Tl₂BaPaF₈ (I4̄m2); r2SCAN; mean Bader charge (Tl): 0.89 e; mean Bader charge (Ba): 1.74 e; mean Bader charge (Pa): 2.94 e; mean Bader charge (F): -0.81 e